Simulation summary

crystal, symmetry, case, functional, remark, result
MgCdSeS, Pna2₁, -, r²SCAN, -, formation energy -1.2 eV/atom
SrAg2GeS4, I-42m, -, r²SCAN, -, volume 23 Å³/atom
TiGeSi, Cmcm, -, the RPA on the rivals' mixture (on r2SCAN's orbitals), -, energy above the rivals' mixture by the RPA 28 meV per atom
Ta₈Ir, I4/mmm, -, "r2SCAN+rVV10, for the best-conducting or the mean polarisation", above a zero of ε1 at 3.15 eV that is too damped to count, energy of the lowest plasmon for the best-conducting or the mean polarisation 22.61 eV
starovaite (KCu₅V₃O₁₃), -, -, r2SCANh, -, band gap by r2SCANh 2.41 eV; excess of the least direct gap over the band gap by r2SCANh 0.03 eV
Gd₃InO₆, R3̄, -, "r2SCAN with the gap of HSE06, with independent particles", -, film's extinction coefficient k at 193 nm 0.44; film's refractive index n at 193 nm 2.66
gamma-Ge₃N₄, Fd3̄m, -, "Meep, on r2SCAN with the gap of HSE06", -, efficiency of a flat lens's zone at 532 nm 57.3 %
Ca4Au5Ge3, Cm, -, "r2SCAN, from the optical spectrum", -, plasma energy of the free electrons 2.67 eV
BeCN2, I-4m2, -, DD-RSH-CAM, -, theoretical band gap 6.4 eV
CaTi₂SnO₆, Pmn2₁, -, G0W0 with the Bethe-Salpeter equation (from r2SCAN), -, theoretical optical gap by G0W0 and the Bethe-Salpeter equation 2.44 eV; energy of the lowest direct exciton by G0W0 and the Bethe-Salpeter equation 2.44 eV; theoretical binding energy of the exciton that the optical gap counts 0.22 eV
H-LaBO3, P21/m, (11-2) surface, r²SCAN, -, surface energy 0.8 J/m2
Sc₃Zr₂N₄, P3̄m1, -, r²SCAN, -, width of the hyperbolic range of photon energy 0.00 eV; chroma C* 29; lightness L* 81; redness a* -7; yellowness b* 28; least plasma energy over polarisations 2.01 eV